DFT results

With HISS, we obtain for an O dangling bond (backed by one Si) with added H near the interface of amorphous SiO2 on monolayer MoS2 (0.8 Å into the amorphous SiO2 from interface 2) (remark: one site in one model; a lower structure may be missing; the same calculation in HSE06 missed its lab check) an E_pass with H2 molecules, EF at midgap of monolayer MoS2, negative means exothermic of -2.74 eV. With HSE06, we obtain for an O vacancy with added H near the interface of amorphous HfO2 on amorphous SiO2 (2.7 Å into the amorphous HfO2 from interface 1) (remark: one site in one model; includes a wider rearrangement of the stack; a lower structure may be missing; not checked against measurements) a DFT reaction energy of passivation against H2 molecules, EF at mid-gap in amorphous HfO2 (negative values exothermic) of 0.02 eV. With r2SCAN, we obtain for S on As's site with added H near the interface of Al2O3 on As-terminated In0.5Ga0.5As(001) (4.0 Å into the In0.5Ga0.5As from interface 1, the upper As-terminated (001) face of In0.5Ga0.5As against Al2O3) (remark: one site in one model; not checked against measurements) an E_pass (vs. H2 molecules, EF at In0.5Ga0.5As midgap, exothermic if negative) of 0.50 eV. Calculations on H-decorated B_Si near the (001) Si–SiO2 interface (located in Si, interface 1 at a distance of 0.6 Å) with r2SCAN (remark: one site in one model; not checked against measurements) yield a passivation reaction energy referenced to molecular H2 (EF at Si mid-gap, negative = exothermic) of -0.90 eV. With HSE06, we obtain for defect complex of N_O and H near the interface of amorphous Al2O3 on amorphous InGaZnO4 (z = 2.7 Å into amorphous InGaZnO4, with z = 0 at interface 2) (remark: one site in one model; the defect moves or rebonds away from this site; an unsure charge correction; the passivant doesn't stay bonded at the defect; a nearby site is lower; a lower state of another sort isn't counted; includes a wider rearrangement of the stack; not checked against measurements) a DFT reaction energy of passivation against H2 molecules, EF at mid-gap in amorphous InGaZnO4 (negative values exothermic) of -1.35 eV. Calculations on an O vacancy plus H close to the interface between orthorhombic-phase Hf0.5Zr0.5O2(100) and amorphous SiO2 (located 1.8 Å inside the orthorhombic Hf0.5Zr0.5O2 layer from interface 2) with HSE06 (remark: one site in one model; the passivant doesn't stay bonded at the defect; its depth differs with its charge; not checked against measurements) yield a passivation reaction energy with H2 molecules as atom reservoir (exothermic if negative), Fermi level at midgap of orthorhombic Hf0.5Zr0.5O2 of -0.89 eV. Calculations on an O vacancy plus H close to the interface between orthorhombic-phase Hf0.5Zr0.5O2(100) and amorphous Al2O3 (z = 0.7 Å into amorphous Al2O3, with z = 0 at interface 1) with r2SCAN (remark: one site in one model; a lower structure may be missing; not checked against measurements) yield a passivation reaction energy with H2 molecules as atom reservoir (exothermic if negative), Fermi level at midgap of orthorhombic Hf0.5Zr0.5O2 of -0.10 eV. With r2SCAN, we obtain for Al on Zn's site with added H near the interface of amorphous Al2O3 on ZnO(11-20) (2.3 Å into the ZnO from interface 1) (remark: one site in one model; not checked against measurements) an E_pass (vs. H2 molecules, EF at ZnO midgap, exothermic if negative) of -0.45 eV. Calculations on an N vacancy complexed with H near the interface of coherently strained Al0.25Ga0.75N on GaN(0001) (1.6 Å into the Al0.25Ga0.75N from interface 2, the N face, (000-1), of GaN against Al0.25Ga0.75N) with HISS (remark: one site in one model; the passivant doesn't stay bonded at the defect; not checked against measurements) yield an E_pass (vs. H2 molecules, EF at GaN midgap, exothermic if negative) of -0.07 eV. Calculations on F on N's site with added H near the interface of Si3N4 on the polar faces of GaN (distance from interface 1 1.2 Å, within GaN, (0001) Ga-face in contact with Si3N4) with r2SCAN (remark: one site in one model; its depth differs with its charge; not checked against measurements) yield an E_pass (vs. H2 molecules, EF at GaN midgap, exothermic if negative) of 0.06 eV. With HISS, we obtain for a Ga vacancy decorated with 3 H near the a-SiO2/a-InGaZnO4 heterointerface (z = 2.6 Å into amorphous InGaZnO4, with z = 0 at interface 1) (remark: one site in one model; includes a wider rearrangement of the stack; not checked against measurements) a DFT reaction energy of passivation against H2 molecules, EF at mid-gap in amorphous InGaZnO4 (negative values exothermic) of -7.43 eV. Calculations on H-decorated N_Si near the (001) Si–Si4O5N2 interface (located in Si, interface 1 at a distance of 2.1 Å) with HISS (remark: one site in one model; includes a wider rearrangement of the stack; the passivant doesn't stay bonded at the defect; not checked against measurements) yield a passivation reaction energy referenced to molecular H2 (EF at Si mid-gap, negative = exothermic) of -0.87 eV. Calculations on the Al_Si–H complex near the interface between SiO2 and the polar faces of 4H-SiC (interface 1 (SiO2 on the silicon face, (0001), of 4H-SiC), 3.2 Å into the 4H-SiC) with HISS (remark: one site in one model; not checked against measurements) yield a ΔE_rxn of passivation by atom exchange with molecular H2 (< 0 if exothermic, mid-gap Fermi level in 4H-SiC) of 0.62 eV. Calculations on 2 added H at a regular Ge-Ge bond near the nitridated GeO2/Ge(001) interface (located in Ge, interface 2 at a distance of 1.1 Å) with HISS (remark: one site in one model; not checked against measurements) yield a passivation reaction energy referenced to molecular H2 (EF at Ge mid-gap, negative = exothermic) of 0.60 eV. With r2SCAN, we obtain for an O-vacancy–2H complex near the interface of a SiO2 overlayer on the polar GaN faces (Ga-face (0001) GaN/a-SiO2 interface 1, 0.7 Å into the SiO2) (remark: one site in one model; not checked against measurements) an E_pass (vs. H2 molecules, EF at GaN midgap, exothermic if negative) of -1.45 eV. Calculations on a normal As-As bond with 2 extra H atoms near the Al2O3/GaAs(001) interface with As termination (1.0 Å beneath the top (001) surface of GaAs, As-terminated, in contact with Al2O3, interface 1) with r2SCAN (remark: one site in one model; not checked against measurements) yield an E_pass (vs. H2 molecules, EF at GaAs midgap, exothermic if negative) of 0.11 eV. Calculations on an O dangling bond (backed by two Hf) with added H near the interface of amorphous HfO2 on monolayer MoS2 (1.2 Å into the amorphous HfO2 from interface 1) with HSE06+D3(BJ) (remark: one site in one model; a lower structure may be missing; not checked against measurements) yield an E_pass with H2 molecules, EF at midgap of monolayer MoS2, negative means exothermic of -2.25 eV. Calculations on N on Si's site with added H near the interface of pseudomorphic Si0.5Ge0.5 on Si(001) (located in Si, interface 1 at a distance of 3.1 Å) with HSE06 (remark: one site in one model; not checked against measurements) yield an E_pass (vs. H2 molecules, EF at Si0.5Ge0.5 midgap, exothermic if negative) of -0.66 eV. With HISS, we obtain for a Si vacancy with added 4 H near the interface of pseudomorphic Si0.75Ge0.25 on Si(001) (depth in Si0.75Ge0.25 = 3.4 Å, relative to interface 1) (remark: one site in one model; a nearby site is lower; a lower state of another sort isn't counted; not checked against measurements) an E_pass (vs. H2 molecules, EF at Si0.75Ge0.25 midgap, exothermic if negative) of -3.60 eV.